Simulation summary

compound & space group & observed & method & result \\
\hline
BaNd$_2$CuO$_5$ (barium neodymium copper oxide) & P4/mbm & static permittivity 17.6 (ceramic, microwave frequency) & r2SCAN and HSE06 & static ε$_r$ 21 \\
monoclinic Ba$_5$TeS$_4$ & C2/m & - & r2SCAN+rVV10 & E_above_hull 28 meV/atom; cohesive energy per atom 4.95 eV atom⁻¹; ρ$_{calc}$ 4.53 g/cc; heat of formation with spin-orbit effects included -2.353 eV atom⁻¹ \\